Simulation summary

With LDA, we obtain for the (100) surface of YNi2Ge2 (space group I4/mmm) (6.1 Å film) a vacuum work function of 4.2 eV. Calculations on the (11-20) surface of CSi3 (space group P3m1) (10.1 Å film) with PBEsol yield a vacuum work function of 4.7 eV.